Simulation summary

1. Hf3ZrN4 (space group P63/mmc), interstitial He: r2SCAN meta-GGA binding energy (BE) of one additional He atom -3.69 eV, relaxation volume of one He interstitial 4.2 Å3, ΔM<sub>tot</sub> of the cell on adding one He atom 0.00 μ_B
2. Ca<sub>3</sub>MnN<sub>3</sub> (space group #167), He interstitial defect: r2SCAN meta-GGA binding energy (BE) of one additional He atom -0.72 eV, relaxation volume of one He interstitial 1.2 Å3, ΔM<sub>tot</sub> of the cell on adding one He atom 0.00 μ_B
3. Ti<sub>3</sub>N<sub>4</sub> (space group #176), He interstitial defect: r2SCAN meta-GGA (remark: in a cell of 28 atoms) binding energy (BE) of one additional He atom -0.05 eV, relaxation volume of one He interstitial 4.0 Å3
4. Sc6WN8 (space group R-3m), interstitial He: r2SCAN meta-GGA (remark: in a cell of 30 atoms) binding energy (BE) of one additional He atom -0.48 eV, relaxation volume of one He interstitial 2.3 Å3
5. Lu2Sc4WN8 (space group Cm), interstitial He: r2SCAN meta-GGA binding energy (BE) of one additional He atom -0.53 eV, relaxation volume of one He interstitial 1.6 Å3, ΔM<sub>tot</sub> of the cell on adding one He atom 0.00 μ_B
6. Zr<sub>6</sub>N (space group #162), He interstitial defect: r2SCAN meta-GGA binding energy (BE) of one additional He atom -2.36 eV, relaxation volume of one He interstitial 6.6 Å3, ΔM<sub>tot</sub> of the cell on adding one He atom 0.00 μ_B
7. NaTa<sub>7</sub>Sn<sub>2</sub>C<sub>6</sub> (space group #160), He interstitial defect: DFT-LDA binding energy (BE) of one additional He atom -0.72 eV, relaxation volume of one He interstitial 2.4 Å3, ΔM<sub>tot</sub> of the cell on adding one He atom 0.00 μ_B
8. Ni<sub>8</sub>IrAl<sub>8</sub>Si<sub>2</sub> (space group #166), He interstitial defect: DFT (PBEsol) binding energy (BE) of one additional He atom -1.40 eV, relaxation volume of one He interstitial 3.4 Å3, ΔM<sub>tot</sub> of the cell on adding one He atom 0.00 μ_B
9. Zn<sub>2</sub>Zr<sub>7</sub>N<sub>10</sub> (space group #12), He interstitial defect: r2SCAN meta-GGA binding energy (BE) of one additional He atom -0.39 eV, relaxation volume of one He interstitial -1.9 Å3
10. Y4Zr5W2C8 (space group C2/m), interstitial He: r2SCAN meta-GGA binding energy (BE) of one additional He atom -0.67 eV, relaxation volume of one He interstitial 2.3 Å3, ΔM<sub>tot</sub> of the cell on adding one He atom 0.00 μ_B
11. LuV6S8 (space group P-3m1), interstitial He: r2SCAN meta-GGA binding energy (BE) of one additional He atom -0.67 eV, relaxation volume of one He interstitial 4.2 Å3, ΔM<sub>tot</sub> of the cell on adding one He atom 0.00 μ_B
12. Hf<sub>2</sub>GaC (space group #194), He interstitial defect: r2SCAN meta-GGA binding energy (BE) of one additional He atom -1.78 eV, relaxation volume of one He interstitial 5.0 Å3, ΔM<sub>tot</sub> of the cell on adding one He atom 0.00 μ_B
13. TiSi<sub>2</sub>O<sub>6</sub> (space group #5), He interstitial defect: r2SCAN meta-GGA binding energy (BE) of one additional He atom -0.33 eV, relaxation volume of one He interstitial 9.0 Å3, ΔM<sub>tot</sub> of the cell on adding one He atom 0.00 μ_B
14. Sr<sub>3</sub>Pd<sub>4</sub>H<sub>12</sub> (space group #187), He interstitial defect: r2SCAN meta-GGA binding energy (BE) of one additional He atom -0.15 eV, relaxation volume of one He interstitial 1.4 Å3, ΔM<sub>tot</sub> of the cell on adding one He atom 0.00 μ_B
15. MgSnN<sub>2</sub> (space group #92), He interstitial defect: r2SCAN meta-GGA (remark: in a cell of 16 atoms) binding energy (BE) of one additional He atom -1.14 eV, relaxation volume of one He interstitial 3.2 Å3
16. Sc3HfN (space group P3m1), interstitial He: r2SCAN meta-GGA binding energy (BE) of one additional He atom -1.77 eV, relaxation volume of one He interstitial 2.8 Å3, ΔM<sub>tot</sub> of the cell on adding one He atom 1.69 μ_B
17. alumotantite (AlTaO<sub>4</sub>), He interstitial defect: r2SCAN meta-GGA binding energy (BE) of one additional He atom -1.85 eV, relaxation volume of one He interstitial 3.2 Å3, ΔM<sub>tot</sub> of the cell on adding one He atom 0.00 μ_B
18. Zr4CN (space group I41md), interstitial He: r2SCAN meta-GGA (remark: in a cell of 12 atoms) binding energy (BE) of one additional He atom -2.38 eV, relaxation volume of one He interstitial 2.9 Å3
19. CaSc<sub>8</sub>SiS<sub>10</sub> (space group #2), He interstitial defect: r2SCAN meta-GGA binding energy (BE) of one additional He atom -0.38 eV, relaxation volume of one He interstitial 3.9 Å3, ΔM<sub>tot</sub> of the cell on adding one He atom 0.00 μ_B
20. Lu<sub>6</sub>Hf<sub>3</sub>N<sub>10</sub> (space group #12), He interstitial defect: r2SCAN meta-GGA binding energy (BE) of one additional He atom -0.52 eV, relaxation volume of one He interstitial 1.5 Å3, ΔM<sub>tot</sub> of the cell on adding one He atom 0.00 μ_B
21. CsHf<sub>4</sub>Ta<sub>2</sub>N<sub>9</sub> (space group #2), He interstitial defect: r2SCAN meta-GGA binding energy (BE) of one additional He atom -0.02 eV, relaxation volume of one He interstitial 0.4 Å3, ΔM<sub>tot</sub> of the cell on adding one He atom 0.00 μ_B
22. ScPt2In (space group P63/mmc), interstitial He: r2SCAN meta-GGA binding energy (BE) of one additional He atom -1.59 eV, relaxation volume of one He interstitial 3.4 Å3, ΔM<sub>tot</sub> of the cell on adding one He atom 0.00 μ_B
23. monoclinic ZrO2 (space group P21/c), interstitial He: r2SCAN meta-GGA binding energy (BE) of one additional He atom -1.22 eV, relaxation volume of one He interstitial 2.5 Å3, ΔM<sub>tot</sub> of the cell on adding one He atom 0.00 μ_B
24. Ni3Si2 (space group Cmcm), interstitial He: r2SCAN meta-GGA binding energy (BE) of one additional He atom -2.44 eV, relaxation volume of one He interstitial 4.5 Å3, ΔM<sub>tot</sub> of the cell on adding one He atom 0.00 μ_B